Calculated properties

## aqueous exchange reaction with reactants H3PO4 + Si(OH)3(OSiF(OH)2) and products Si(OH)3(OP(O)(OH)2) + SiF(OH)3, non-ionized species at 1 mol·L⁻¹ in pure water, solvent not modeled explicitly
PBE0-D3(BJ)/SMD//B3LYP-D4 results
remark: checked against only a few measurements
Gibbs free energy of reaction at 25 °C: 9.2 kJ/mol

## reaction of NH2OH with SiH(GeH3)3 in water to give SiH(GeH3)2(ONH2) and GeH4, non-ionized species at 1 mol·L⁻¹ in pure water, solvent not modeled explicitly
DLPNO-CCSD(T)/CBS//B3LYP-D4 plus ωB97M-V/SMD solvation results
remark: checked against only a few measurements
Gibbs free energy of reaction at 25 °C: -38.1 kJ/mol

## the aqueous reaction HOCl + SiH(OH)3 → HCl + Si(OH)4, undissociated molecules at 1 mol/L in pure water, no explicit solvent
ωB97M-V/SMD//B3LYP-D4 results
remark: checked against only a few measurements
Gibbs free energy of reaction at 25 °C: -361.0 kJ/mol
ΔrE (electronic): -369.1 kJ/mol

## the aqueous reaction H2O2 + Ge(GeH3)3(OGeH3) → H2O + Ge(GeH3)2(OGeH3)2, undissociated molecules at 1 mol/L in pure water, no explicit solvent
ωB97M-V/SMD//B3LYP-D4 results
remark: checked against only a few measurements
Gibbs free energy of reaction at 25 °C: -365.9 kJ/mol
ΔrE (electronic): -379.5 kJ/mol

## the aqueous reaction H14F2Si10 (SMILES F[Si]1(F)[SiH]2[SiH2][SiH]3[SiH2][SiH]([SiH2]2)[SiH2][SiH]1[SiH2]3) + S(O)2(OH)(OOH) → H14F2OSi10 (SMILES F[Si]1(F)O[SiH]2[SiH2][SiH]3[SiH2][SiH]([SiH2]2)[SiH2][SiH]1[SiH2]3) + H2SO4, undissociated molecules at 1 mol/L in pure water, no explicit solvent
PBE0-D3(BJ)/SMD//B3LYP-D4 results
remark: checked against only a few measurements
Gibbs free energy of reaction at 25 °C: -515.6 kJ/mol

## reaction of SiF2(OH)(CH3) with H2O2 in water to give SiF2(OH)(OCH3) and H2O, non-ionized species at 1 mol·L⁻¹ in pure water, solvent not modeled explicitly
DLPNO-CCSD(T)/CBS//B3LYP-D4 plus ωB97M-V/SMD solvation results
remark: checked against only a few measurements
Gibbs free energy of reaction at 25 °C: -326.3 kJ/mol

## the aqueous reaction H2O + Ge(GeH3)3(OGeH3) → GeH4 + Ge(OH)(GeH3)2(OGeH3), undissociated molecules at 1 mol/L in pure water, no explicit solvent
ωB97M-V/C-PCM//B3LYP-D4 results
remark: checked against only a few measurements
Gibbs free energy of reaction at 25 °C: -12.8 kJ/mol